Computed values

[RPA@r2SCAN] In2AlP2Sb (space group P3m1): formation energy from the elements = -0.3 eV per atom
[DFT (PBEsol)] F6PbW (space group R-3, rhombohedral): formation energy from the elements = -2.2 eV per atom